Computed values

compound; symmetry; case; theory; result
Hf-Pd-Al compound HfPd₄Al₃; R3̄m; -2% (0001) biaxial strain; WC; density of states within about 0.2 eV of the Fermi level 0.515 states/eV per atom
Sc-Ti-In compound Sc₂TiIn; P4/mmm; -; HSE06; "density of states within about 0.2 eV of the Fermi level 0.804 states/eV per atom; mean Fermi velocity 3.967 10⁵ m/s; shear modulus (Hill average) 41.62 GPa; Young's modulus (Hill average) 106.1 GPa; elastic constant C11 141.8 GPa; elastic constant C12 19.63 GPa"
tungsten manganese aluminum boride (WMn₂AlB₄); Pmmm; -; BLYP; "density of states within about 0.2 eV of the Fermi level 0.412 states/eV per atom; spin polarisation near the Fermi level 12.03 %; largest spin moment on one atom 1.199 μB"
Sc-Co-Pt-Pd compound Sc₄CoPt₂Pd; R3̄m; -; r²SCAN; density of states within about 0.2 eV of the Fermi level 0.571 states/eV per atom